{"formula": "ZrNi2Si2", "sg": "I4/mmm", "case": "Ag-on-Ni substitution (Ag_Ni), 1 of 10 replaced", "xc": "DFT-HSE06", "substitution energy E_sub [eV]": 2.10}
{"formula": "AuBi", "case": "(001) film, about 12 Å thick, with Pd for the outermost Au", "xc": "DFT-r2SCAN", "remark": "doubtful", "electronic DOS in a window of about ±0.2 eV centered on the Fermi energy [states/eV per atom]": 0.506}
{"formula": "Co3Ag", "sg": "P-6m2", "xc": "DFT-PBEsol", "lattice parameter a [angstrom]": 2.580, "unit cell dimension c [angstrom]": 8.380, "density ρ [g/cm3]": 9.787, "average distance from each atom to its closest neighbor [angstrom]": 2.449, "minimum distance between any two atoms [angstrom]": 2.405}
{"formula": "Cu2MnSiS4(1 0 0)", "sg": "I-42m", "case": "10.6 Å thick", "xc": "HISS", "largest on-site spin moment [μB]": 4.366}
{"formula": "WVO4", "sg": "I4_1md", "xc": "DFT-PBEsol", "electronic DOS in a window of about ±0.4 eV centered on the Fermi energy [states/eV per atom]": 0.399, "GH [GPa]": 112.2, "Young's modulus (Voigt–Reuss–Hill average) [GPa]": 294.3, "c11 [GPa]": 494.7, "c12 [GPa]": 121.3, "c13 [GPa]": 184.7}
{"formula": "La6AgIn5(1 0 0)", "sg": "Cmmm", "case": "8.2 Å thick", "xc": "optPBE-vdW", "remark": "doubtful: it includes the strain energy of another functional's geometry", "specific surface energy [J m⁻²]": 0.85}
{"formula": "Hf4ZrTiN6", "sg": "P3", "case": "neutral N vacancy (V_N), 36-atom host supercell, chemical potentials taken from the elemental phases", "xc": "PET-OMAD-S (machine-learned potential)", "defect formation enthalpy ΔHf [eV]": 3.31}
{"formula": "La3Cu2Zn7(1 0 0)", "sg": "C2/m", "case": "8.8 Å thick", "xc": "DFT-PBEsol", "electronic DOS in a window of about ±0.2 eV centered on the Fermi energy [states/eV per atom]": 0.749}
{"formula": "TiMn2Pt3", "sg": "Cmmm", "xc": "r2SCAN+SOC", "remark": "not the ground state; doubtful", "electronic DOS in a window of about ±0.4 eV centered on the Fermi energy [states/eV per atom]": 0.509, "largest on-site spin moment [μB]": 4.001, "max. abs. orbital moment on a single atom [μB]": 0.025}
{"formula": "cubic CaF2", "xc": "r2SCAN0", "calculated E_gap [eV]": 10.45, "observed": "band gap = 11.6 eV (band edge from absorption shoulder above the 11.2 eV exciton peak, VUV optical spectroscopy)"}
{"formula": "Nb2CrFe3(10-10)", "sg": "P6_3/mmc", "case": "12.5 Å thick", "xc": "DFT-PBEsol", "E_vac − EF [eV]": 4.26}
{"formula": "Fe3Al(1 0 0)", "sg": "I4/mmm", "case": "6.0 Å thick", "xc": "HISS", "largest on-site spin moment [μB]": 3.110}